- CaMnZnP2 (P3m1), transition: Néel: r2SCAN linear response θ$_{CW}$ (linear response) -1066 K